Simulation summary

Formula, Space group, Method, Formation energy from the elements [eV/atom]
Mg₃Si, No. 176, PBEsol, -0.01